Computed values

[HSE03] HfTi₂N₃ in #129, C(N) defect (next to 6 Ti), 1 in 24: near-Fermi-level density of states (DOS, window half-width ≈ 0.4 eV) = 0.320 states/eV per atom
[r²SCAN] (110) Ca₃LaGe₂ surface in #26, 8.5 Å film: near-Fermi-level density of states (DOS, window half-width ≈ 0.2 eV) = 0.408 states/eV per atom
[SOGGA] Ta₂Pd₉Ga in #123, V(Ta)⁰ defect, 24-atom cell: near-Fermi-level density of states (DOS, window half-width ≈ 0.4 eV) = 0.549 states/eV per atom
[vdW-DF3-opt2] Nb₂MoSi in #131 (remark: doubtful: it includes the strain energy of another functional's geometry): enthalpy of formation = -0.40 eV atom⁻¹
[optPBE-vdW] KOsF6 in R-3, (11-20) surface, 11.3 Å film: largest local spin magnetic moment μ_spin = 2.195 Bohr magnetons
[GGA-PBEsol] La₃Fe₂B₂N₃ in #139 (remark: without LO-TO splitting): top zone-centre optical mode = 950 cm-1
[DFT-LDA] CaNbRh2, (110) film, about 9 Å thick (on the ordered crystal's own axes), with Sr for the outermost Ca: near-Fermi-level density of states (DOS, window half-width ≈ 0.2 eV) = 0.810 states/eV per atom
[SG4] Rh₂Si in #62, Al(Si) defect, 1 in 8 (remark: doubtful: it includes the strain energy of another functional's geometry): energy of substitution = 0.44 eV